DFT results

Formula & Space group & Functional & Remark & Result \\
\hline
ThMo6S8 & R-3 & an independent-particle absorption spectrum (r2SCAN, shifted to HSE06's gap) & by direct transitions alone, 0.19 eV above the indirect gap & optical absorption edge taken at α = 1 μm⁻¹ 1.58 eV \\
Ti$_2$Te$_3$ & P6$_3$/mmc & rev-vdW-DF2 & - & mean atomic volume 24.8 A^3/atom \\
Ti$_3$Mo$_5$Rh$_2$ (110) surface & P4/mmm & r2SCAN & - & work function 4.43 eV \\
Be$_6$SiO$_8$ & Pnma & HSE06 & - & theoretical energy band gap 8.65 eV \\
Tl2PdAs4Se8 & P-1 & r2SCAN+rVV10 & - & bulk modulus B 21 GPa \\
barium zinc fluoride (BaZnF$_4$) & Cmc2$_1$ & HSE06 & - & theoretical lowest direct bandgap 7.14 eV \\
Bi2Ti2O7 & P31 & r2SCAN & - & mean atomic volume 13.0 A^3/atom \\
Cs$_4$TeI$_2$ & Cmmm & r2SCAN & - & bulk modulus B 5 GPa \\